Computed values

| formula | symmetry | method | result |
|---|---|---|---|
| Ba3Pd2Ga3 | Cmcm | r²SCAN | intraband plasma frequency 2.84 eV; root mean square (RMS) electron velocity on the Fermi surface 3.56 ×10⁵ m/s; bulk resistivity × electron mean free path 23.1 ×10⁻¹⁶ Ω m²; minimum plasma frequency 2.00 eV; largest intraband plasma frequency 3.93 eV; resistivity–mean free path product along the best axis 12.5 ×10⁻¹⁶ Ω m² |
| K2CrNpSe4 | P2/m | r2SCAN+rVV10 | intraband plasma frequency 1.11 eV; root mean square (RMS) electron velocity on the Fermi surface 2.27 ×10⁵ m/s; bulk resistivity × electron mean free path 98.3 ×10⁻¹⁶ Ω m²; minimum plasma frequency 0.48 eV; largest intraband plasma frequency 1.72 eV; resistivity–mean free path product along the best axis 45.6 ×10⁻¹⁶ Ω m² |
| tetragonal Ti2CoIr2CuGa2 | #115 | r²SCAN | intraband plasma frequency 3.50 eV; root mean square (RMS) electron velocity on the Fermi surface 3.42 ×10⁵ m/s; bulk resistivity × electron mean free path 14.2 ×10⁻¹⁶ Ω m²; minimum plasma frequency 3.44 eV; largest intraband plasma frequency 3.52 eV; resistivity–mean free path product along the best axis 14.1 ×10⁻¹⁶ Ω m² |
| orthorhombic Na-Au-Sn compound Na4AuSn | #69 | r²SCAN | intraband plasma frequency 3.31 eV; root mean square (RMS) electron velocity on the Fermi surface 5.31 ×10⁵ m/s; bulk resistivity × electron mean free path 26.2 ×10⁻¹⁶ Ω m²; minimum plasma frequency 2.40 eV; largest intraband plasma frequency 4.39 eV; resistivity–mean free path product along the best axis 16.3 ×10⁻¹⁶ Ω m² |
| trigonal Hf-Mn-Zn compound Hf2MnZn6 | #164 | r²SCAN | intraband plasma frequency 2.74 eV; root mean square (RMS) electron velocity on the Fermi surface 2.96 ×10⁵ m/s; bulk resistivity × electron mean free path 21.5 ×10⁻¹⁶ Ω m²; minimum plasma frequency 2.39 eV; largest intraband plasma frequency 2.90 eV; resistivity–mean free path product along the best axis 19.9 ×10⁻¹⁶ Ω m² |
| hexagonal Cu-In compound Cu5In | #189 | r²SCAN | intraband plasma frequency 8.17 eV; root mean square (RMS) electron velocity on the Fermi surface 11.0 ×10⁵ m/s; bulk resistivity × electron mean free path 8.45 ×10⁻¹⁶ Ω m²; minimum plasma frequency 7.76 eV; largest intraband plasma frequency 8.93 eV; resistivity–mean free path product along the best axis 7.21 ×10⁻¹⁶ Ω m² |
| tetragonal Sc-Fe-Ru compound Sc4FeRu | #123 | r²SCAN | intraband plasma frequency 1.94 eV; root mean square (RMS) electron velocity on the Fermi surface 2.19 ×10⁵ m/s; bulk resistivity × electron mean free path 33.5 ×10⁻¹⁶ Ω m²; minimum plasma frequency 1.33 eV; largest intraband plasma frequency 2.18 eV; resistivity–mean free path product along the best axis 27.5 ×10⁻¹⁶ Ω m² |
| cubic Sc-Zr-Rh-Pd compound ScZrRhPd | #216 | r²SCAN | intraband plasma frequency 5.46 eV; root mean square (RMS) electron velocity on the Fermi surface 5.13 ×10⁵ m/s; bulk resistivity × electron mean free path 8.73 ×10⁻¹⁶ Ω m² |
| monoclinic Ba-Ca-Ni compound BaCaNi | #12 | r2SCAN+rVV10 | intraband plasma frequency 2.34 eV; root mean square (RMS) electron velocity on the Fermi surface 3.07 ×10⁵ m/s; bulk resistivity × electron mean free path 29.4 ×10⁻¹⁶ Ω m²; minimum plasma frequency 2.20 eV; largest intraband plasma frequency 2.42 eV; resistivity–mean free path product along the best axis 26.9 ×10⁻¹⁶ Ω m² |
| monoclinic Pd-Al compound Pd2Al5 | #15 | r²SCAN | intraband plasma frequency 4.44 eV; root mean square (RMS) electron velocity on the Fermi surface 7.55 ×10⁵ m/s; bulk resistivity × electron mean free path 20.4 ×10⁻¹⁶ Ω m²; minimum plasma frequency 3.84 eV; largest intraband plasma frequency 4.82 eV; resistivity–mean free path product along the best axis 17.9 ×10⁻¹⁶ Ω m² |
| rhombohedral terbium gold aluminum silicide (Tb2AuAl6Si4) | #166 | r²SCAN | intraband plasma frequency 4.09 eV; root mean square (RMS) electron velocity on the Fermi surface 7.63 ×10⁵ m/s; bulk resistivity × electron mean free path 23.4 ×10⁻¹⁶ Ω m²; minimum plasma frequency 1.32 eV; largest intraband plasma frequency 4.92 eV; resistivity–mean free path product along the best axis 16.2 ×10⁻¹⁶ Ω m² |
| orthorhombic Mg-Au compound MgAu11 | #65 | r²SCAN | intraband plasma frequency 7.29 eV; root mean square (RMS) electron velocity on the Fermi surface 11.3 ×10⁵ m/s; bulk resistivity × electron mean free path 10.9 ×10⁻¹⁶ Ω m²; minimum plasma frequency 7.05 eV; largest intraband plasma frequency 7.43 eV; resistivity–mean free path product along the best axis 10.6 ×10⁻¹⁶ Ω m² |
| monoclinic barium nickel phosphide (Ba3Ni2P4) | #12 | r²SCAN | intraband plasma frequency 3.21 eV; root mean square (RMS) electron velocity on the Fermi surface 4.76 ×10⁵ m/s; bulk resistivity × electron mean free path 23.4 ×10⁻¹⁶ Ω m²; minimum plasma frequency 1.29 eV; largest intraband plasma frequency 4.22 eV; resistivity–mean free path product along the best axis 13.6 ×10⁻¹⁶ Ω m² |
| orthorhombic TcO2F | #74 | r²SCAN | intraband plasma frequency 4.60 eV; root mean square (RMS) electron velocity on the Fermi surface 5.11 ×10⁵ m/s; bulk resistivity × electron mean free path 12.5 ×10⁻¹⁶ Ω m²; minimum plasma frequency 3.35 eV; largest intraband plasma frequency 5.32 eV; resistivity–mean free path product along the best axis 9.53 ×10⁻¹⁶ Ω m² |
| HfNbFe2 | P4/mmm | r²SCAN | intraband plasma frequency 3.73 eV; root mean square (RMS) electron velocity on the Fermi surface 3.40 ×10⁵ m/s; bulk resistivity × electron mean free path 13.1 ×10⁻¹⁶ Ω m²; minimum plasma frequency 3.53 eV; largest intraband plasma frequency 3.83 eV; resistivity–mean free path product along the best axis 12.6 ×10⁻¹⁶ Ω m² |
| monoclinic Hf-Ti-Bi compound Hf3Ti4Bi2 | #12 | r²SCAN | intraband plasma frequency 1.75 eV; root mean square (RMS) electron velocity on the Fermi surface 1.96 ×10⁵ m/s; bulk resistivity × electron mean free path 33.7 ×10⁻¹⁶ Ω m²; minimum plasma frequency 1.39 eV; largest intraband plasma frequency 2.23 eV; resistivity–mean free path product along the best axis 21.8 ×10⁻¹⁶ Ω m² |
| orthorhombic V-Mo compound VMo5 | #65 | r²SCAN | intraband plasma frequency 7.44 eV; root mean square (RMS) electron velocity on the Fermi surface 8.21 ×10⁵ m/s; bulk resistivity × electron mean free path 7.70 ×10⁻¹⁶ Ω m²; minimum plasma frequency 7.25 eV; largest intraband plasma frequency 7.59 eV; resistivity–mean free path product along the best axis 7.24 ×10⁻¹⁶ Ω m² |
| SrZrRuO6 | P-31c | r²SCAN | intraband plasma frequency 0.77 eV; root mean square (RMS) electron velocity on the Fermi surface 0.78 ×10⁵ m/s; bulk resistivity × electron mean free path 69.1 ×10⁻¹⁶ Ω m²; minimum plasma frequency 0.67 eV; largest intraband plasma frequency 0.93 eV; resistivity–mean free path product along the best axis 46.9 ×10⁻¹⁶ Ω m² |
| tetragonal Nb-Mo compound NbMo3 | #123 | r²SCAN | intraband plasma frequency 7.46 eV; root mean square (RMS) electron velocity on the Fermi surface 8.73 ×10⁵ m/s; bulk resistivity × electron mean free path 8.23 ×10⁻¹⁶ Ω m²; minimum plasma frequency 7.43 eV; largest intraband plasma frequency 7.51 eV; resistivity–mean free path product along the best axis 8.23 ×10⁻¹⁶ Ω m² |
| tetragonal La2Rh4Ge3As | #115 | r²SCAN | intraband plasma frequency 3.76 eV; root mean square (RMS) electron velocity on the Fermi surface 4.63 ×10⁵ m/s; bulk resistivity × electron mean free path 16.9 ×10⁻¹⁶ Ω m²; minimum plasma frequency 2.44 eV; largest intraband plasma frequency 4.26 eV; resistivity–mean free path product along the best axis 13.0 ×10⁻¹⁶ Ω m² |
| orthorhombic Fe-Ni-Pd compound Fe2NiPd6 | #69 | r²SCAN | intraband plasma frequency 5.59 eV; root mean square (RMS) electron velocity on the Fermi surface 5.80 ×10⁵ m/s; bulk resistivity × electron mean free path 11.9 ×10⁻¹⁶ Ω m²; minimum plasma frequency 5.43 eV; largest intraband plasma frequency 5.76 eV; resistivity–mean free path product along the best axis 11.1 ×10⁻¹⁶ Ω m² |
| orthorhombic lithium zinc fluoride (LiZn5F12) | #65 | r²SCAN | intraband plasma frequency 1.17 eV; root mean square (RMS) electron velocity on the Fermi surface 1.33 ×10⁵ m/s; bulk resistivity × electron mean free path 55.8 ×10⁻¹⁶ Ω m²; minimum plasma frequency 0.32 eV; largest intraband plasma frequency 1.87 eV; resistivity–mean free path product along the best axis 23.9 ×10⁻¹⁶ Ω m² |
| rhombohedral Ti-Nb-Pt compound Ti3Nb3Pt2 | #155 | r²SCAN | intraband plasma frequency 3.48 eV; root mean square (RMS) electron velocity on the Fermi surface 3.80 ×10⁵ m/s; bulk resistivity × electron mean free path 16.3 ×10⁻¹⁶ Ω m²; minimum plasma frequency 3.48 eV; largest intraband plasma frequency 3.49 eV; resistivity–mean free path product along the best axis 16.2 ×10⁻¹⁶ Ω m² |
| CaMg5Zn2 | Immm | r²SCAN | intraband plasma frequency 5.80 eV; root mean square (RMS) electron velocity on the Fermi surface 8.69 ×10⁵ m/s; bulk resistivity × electron mean free path 13.3 ×10⁻¹⁶ Ω m²; minimum plasma frequency 5.00 eV; largest intraband plasma frequency 6.39 eV; resistivity–mean free path product along the best axis 11.7 ×10⁻¹⁶ Ω m² |